Simulation summary

DFT-HSE06 run on HfZrMoZn (110) surface (F-43m), film 4.7 angstroms in thickness finished: N(E) within ~0.2 eV of EF = 0.867 states/eV per atom
DFT (LDA) run on ZrCo4Ge6 (001) surface (I-42m), film 12.8 angstroms in thickness finished: N(E) within ~0.2 eV of EF = 0.472 states/eV per atom
DFT-r2SCAN run on CoAgAl2 (110) surface (Fm-3m), film 8.5 angstroms in thickness finished: N(E) within ~0.2 eV of EF = 0.487 states/eV per atom
r2SCAN-L run on Sc2ZrO (Cmmm) finished: N(E) within ~0.2 eV of EF = 0.933 states/eV per atom, ⟨vF⟩ = 2.850 10⁵ m/s
DFT-r2SCAN run on Pd5Te (110) surface (C2/m), film 9.2 angstroms in thickness finished: N(E) within ~0.2 eV of EF = 0.620 states/eV per atom
DFT-HSE06 run on hcp Ca finished: N(E) within ~0.2 eV of EF = 0.953 states/eV per atom, ⟨vF⟩ = 5.247 10⁵ m/s
DFT-PBEsol run on Sc5NiAg4 (P4/mmm) finished: N(E) within ~0.2 eV of EF = 0.839 states/eV per atom
DFT-r2SCAN run on Hf2RuSi2 (C2/m) finished: N(E) within ~0.2 eV of EF = 0.388 states/eV per atom
DFT-HSE06 run on Ti2Pt3Zn2 (0001) surface (R-3m), film 19.9 angstroms in thickness finished: N(E) within ~0.2 eV of EF = 0.294 states/eV per atom
r2SCAN+rVV10 run on PtNi3 (I4/mmm), (100) surface, 7.2 Å film finished: N(E) within ~0.2 eV of EF = 1.153 states/eV per atom, spin polarisation of the electronic states near the Fermi level = -74.21 %, highest spin magnetic moment among all atomic sites = 1.028 μ_B
DFT-PBEsol run on TaRh2Ni (100) surface (I4/mmm), film 7.7 angstroms in thickness finished: N(E) within ~0.2 eV of EF = 0.883 states/eV per atom
DFT-HSE06 run on CoSn4 (010) surface (Ccce), film 17.2 angstroms in thickness (remark: doubtful) finished: N(E) within ~0.2 eV of EF = 0.288 states/eV per atom